## ZrSi2N4 (Pm)
DFT-PBE results
shortest distance from Si to its first shell of neighbours: 1.708 Å
longest distance from Si to its first shell of neighbours: 1.855 Å

## hafnium zirconium nitride HfZr2N3 (I4/mmm), -1.6% uniaxial deformation along [001]
DFT-PBEsol results
lattice constant a: 3.215 Å
lattice constant c: 13.38 Å
density: 9.675 g/cm³
mean distance to the nearest neighbour: 2.218 Å
shortest distance from Hf to its first shell of neighbours: 2.183 Å
longest distance from Hf to its first shell of neighbours: 2.273 Å

## tungsten niobium chromium nitride W2NbCrN4 (P3m1)
DFT-PBEsol results
density of states within about 0.4 eV of the Fermi level: 0.474 states/eV per atom

## tungsten titanium nitride WTiN2 (P-3m1), keeping the WMoN2 lattice
DFT-PBE results
density of states within about 0.2 eV of the Fermi level: 0.211 states/eV per atom
mean Fermi velocity: 4.088 10⁵ m/s

## ordered Bi2S1.5Te1.5 (Immm)
DFT-PBE results
formation energy: 0.01 eV per atom

## tantalum tungsten sulfide TaWS4, freestanding sheet, ε_biax = +1.5% in plane
DFT-PBEsol results
density of states within about 0.2 eV of the Fermi level: 0.384 states/eV per atom
energy relative to the unstrained cell: 7.242 meV/atom
mean in-plane stress, positive in tension: 2.457 N/m

## SnGeO4 (Cmmm), +1.8% shear strain between [001] and [010]
HSE06@PBE results
theoretical band gap: 2.76 eV

## ordered Ga0.75Al0.25N (Cm)
DFT-PBEsol results
mean electron effective mass: 0.21 electron masses

## titanium vanadium molybdenum carbide TiVMoC2 (R3m)
PET-OMAD-S (machine-learned potential) results
formation energy: -0.55 eV per atom

## intermetallic Co2Cu3 (R-3m), +3% equibiaxial strain in (0001)
EAM (force field) results
energy relative to the unstrained cell: 16.23 meV/atom
mean in-plane stress, positive in tension: 6.778 GPa

## cubic perovskite SrSnO3
MACE-MPA-0 (machine-learned potential) results
shear modulus (Hill average): 85.52 GPa
Young's modulus (Hill average): 213.1 GPa
elastic constant C11: 273.7 GPa
elastic constant C12: 72.70 GPa
elastic constant C44: 76.78 GPa
Poisson's ratio (Hill average): 0.246

## gallium nitride GaN, (11-20)-plane biaxial strain: +3%, cell clamped out of plane
GW (G0W0 from PBE) results
theoretical band gap: 2.04 eV
experiment: unstrained GaN (P63mc): band gap = 3.5 eV (bulk)

## WMoSi4 (P2), +1.5% biaxial strain in the (100) plane
PET-OMat-S (machine-learned potential) results
volume: 13.9 Å³ per atom

## ZrVCN (P4/mmm)
MACE-MPA-0 (machine-learned potential) results
elastic constant C44: 121.9 GPa
Poisson's ratio (Hill average): 0.266
longitudinal speed of sound in a polycrystal: 8.473 km/s
transverse speed of sound in a polycrystal: 4.781 km/s
elastic Debye temperature: 715.4 K

## Cd3SSe2 (P-3m1)
DFT-PBEsol results
shear modulus (Hill average): 32.17 GPa
Young's modulus (Hill average): 84.46 GPa
elastic constant C11: 114.8 GPa
elastic constant C12: 54.05 GPa
elastic constant C13: 56.75 GPa
elastic constant C33: 112.3 GPa

## Zn2SnSiO6 (R3), (11-20)-plane biaxial strain: +3%, cell clamped out of plane
DFT-r2SCAN results
mean electron effective mass: 0.25 electron masses